Li<sub>2</sub>KP [No. 160] by DFT (LDA) (remark: doubtful) → hole eff. mass (directional harmonic avg.) 0.585 m_e
Sn<sub>3</sub>SiS<sub>4</sub>Te<sub>4</sub> [No. 1] by HSE06+D3(BJ) (remark: doubtful) → hole eff. mass (directional harmonic avg.) 1.334 m_e
AlGaScN<sub>3</sub> [No. 44] by LMBJ → hole eff. mass (directional harmonic avg.) 0.602 m_e
PbSr<sub>4</sub>Te<sub>5</sub> [No. 139] by DFT-r2SCAN → hole eff. mass (directional harmonic avg.) 0.242 m_e
HgMg<sub>3</sub>SSe<sub>3</sub> [No. 38] by DFT (LDA) → hole eff. mass (directional harmonic avg.) 0.387 m_e, Hill-averaged shear modulus G<sub>H</sub> 13.86 GPa, Young's modulus (Voigt–Reuss–Hill average) 38.44 GPa, highest Gamma-point phonon wavenumber of the calculated cell 340.6 1/cm, Hill-averaged Poisson ratio 0.386, longitudinal wave velocity of the polycrystalline aggregate 4.095 km/s
NbTl<sub>2</sub>FrSe<sub>3</sub>S [No. 8] by DFT-r2SCAN → hole eff. mass (directional harmonic avg.) 0.667 m_e, highest Gamma-point phonon wavenumber of the calculated cell 428.1 1/cm, mixing enthalpy with respect to I-42m FrTl<sub>2</sub>NbS<sub>4</sub> and I-42m FrTl<sub>2</sub>NbSe<sub>4</sub> -3.636 meV per atom
Sr<sub>2</sub>F<sub>2</sub>ClBr [No. 99] by WC (remark: doubtful) → hole eff. mass (directional harmonic avg.) 1.493 m_e
V<sub>2</sub>MgBr<sub>6</sub> [No. 12] by HSE06+D3(BJ) (remark: not the ground state; doubtful) → hole eff. mass (directional harmonic avg.) 4.919 m_e
tetragonal Be2CuGaTe4 [I-42m, No. 121] by DFT-PBEsol → hole eff. mass (directional harmonic avg.) 0.232 m_e, Hill-averaged shear modulus G<sub>H</sub> 32.34 GPa, Young's modulus (Voigt–Reuss–Hill average) 81.92 GPa, elastic stiffness coefficient c<sub>11</sub> 87.89 GPa, elastic stiffness coefficient c<sub>12</sub> 43.49 GPa
MgCaC<sub>4</sub> [No. 65] by DFT-r2SCAN → hole eff. mass (directional harmonic avg.) 1.392 m_e
NbGaMg<sub>4</sub>O<sub>8</sub> [No. 216] by TASK → hole eff. mass (directional harmonic avg.) 1.135 m_e
Tl2ThSnS4 [P2/m] by HISS+SOC (remark: doubtful) → hole eff. mass (directional harmonic avg.) 0.294 m_e
MgGa2GeN4 [I-4] by HLE17 (remark: doubtful) → hole eff. mass (directional harmonic avg.) 0.588 m_e
MgSiS<sub>3</sub> [No. 148] by PBEsol+D3(BJ) → hole eff. mass (directional harmonic avg.) 0.656 m_e
CaCdAsCl [R-3m] by rVV10 → hole eff. mass (directional harmonic avg.) 0.285 m_e, Hill-averaged shear modulus G<sub>H</sub> 19.33 GPa, Young's modulus (Voigt–Reuss–Hill average) 50.14 GPa, elastic stiffness coefficient c<sub>11</sub> 80.18 GPa, elastic stiffness coefficient c<sub>12</sub> 35.84 GPa
SnZrTiS<sub>6</sub> [No. 8] by HSE06+D3(BJ) → hole eff. mass (directional harmonic avg.) 0.600 m_e, Hill-averaged shear modulus G<sub>H</sub> 28.58 GPa, Young's modulus (Voigt–Reuss–Hill average) 70.71 GPa, highest Gamma-point phonon wavenumber of the calculated cell 381.9 1/cm, Hill-averaged Poisson ratio 0.237
PtPdSr<sub>2</sub>O<sub>6</sub> [No. 149] by DFT-r2SCAN → hole eff. mass (directional harmonic avg.) 2.538 m_e, highest Gamma-point phonon wavenumber of the calculated cell 627.9 1/cm, mixing enthalpy with respect to P6322 SrPdO<sub>3</sub> and P6322 SrPtO<sub>3</sub> -2.100 meV per atom
HgCd<sub>2</sub>STe<sub>2</sub> [No. 44] by LAK → hole eff. mass (directional harmonic avg.) 0.175 m_e
AgPO3 [C2/m] by DFT-PBEsol (remark: doubtful) → hole eff. mass (directional harmonic avg.) 1.109 m_e
MgP<sub>2</sub> [No. 98] by DFT (LDA) → hole eff. mass (directional harmonic avg.) 0.299 m_e, Hill-averaged shear modulus G<sub>H</sub> 22.08 GPa, Young's modulus (Voigt–Reuss–Hill average) 57.86 GPa, elastic stiffness coefficient c<sub>11</sub> 58.83 GPa, elastic stiffness coefficient c<sub>12</sub> 45.36 GPa
ZrPt2S4Se2 [Cm] by SCAN (remark: doubtful: the cells may differ in a second way, such as a distortion that only some of them made, so their differences needn't come from the stated change) → hole eff. mass (directional harmonic avg.) 1.664 m_e
NaK2F3 [I4/mmm] by DFT-r2SCAN (remark: doubtful) → hole eff. mass (directional harmonic avg.) 4.052 m_e
ordered Si<sub>0.5</sub>Ge<sub>0.5</sub>S<sub>2</sub> [No. 4] by HSE06+D3(BJ) → hole eff. mass (directional harmonic avg.) 1.505 m_e, highest Gamma-point phonon wavenumber of the calculated cell 587.3 1/cm, mixing enthalpy with respect to P21/c SiS<sub>2</sub> and P21/c GeS<sub>2</sub> 0.201 meV per atom
AlScCs<sub>2</sub>Te<sub>4</sub> [No. 5] by GAM → hole eff. mass (directional harmonic avg.) 1.055 m_e
Ag<sub>2</sub>B<sub>2</sub>Se<sub>3</sub>S [No. 1] by DFT-r2SCAN → hole eff. mass (directional harmonic avg.) 0.669 m_e, highest Gamma-point phonon wavenumber of the calculated cell 746.9 1/cm, mixing enthalpy with respect to C2/c AgBS<sub>2</sub> and C2/c AgBSe<sub>2</sub> 2.118 meV per atom
InPO<sub>2</sub>S<sub>2</sub> [No. 1] by DFT-r2SCAN → hole eff. mass (directional harmonic avg.) 1.290 m_e
FeRbF<sub>6</sub> [No. 166] by MGGAC → hole eff. mass (directional harmonic avg.) 5.111 m_e, largest on-site spin moment 2.493 Bohr magnetons
PbH<sub>2</sub>CdO<sub>2</sub>Cl<sub>2</sub> [No. 156] by rev-vdW-DF2 → hole eff. mass (directional harmonic avg.) 1.582 m_e
Nb<sub>5</sub>TaZr<sub>2</sub>O<sub>12</sub> [No. 1] by DFT-r2SCAN → hole eff. mass (directional harmonic avg.) 2.646 m_e, highest Gamma-point phonon wavenumber of the calculated cell 776.5 1/cm, mixing enthalpy with respect to R-3 ZrNb<sub>3</sub>O<sub>6</sub> and R-3 ZrTa<sub>3</sub>O<sub>6</sub> -2.019 meV per atom
Nb<sub>2</sub>YLaO<sub>8</sub> [No. 82] by DFT-PBEsol (remark: doubtful) → hole eff. mass (directional harmonic avg.) 1.876 m_e
Cu<sub>3</sub>KSe<sub>2</sub> [No. 164] by DFT-r2SCAN → hole eff. mass (directional harmonic avg.) 0.576 m_e
PbSi7C8 [P-4m2] by DFT-r2SCAN (remark: doubtful) → hole eff. mass (directional harmonic avg.) 0.798 m_e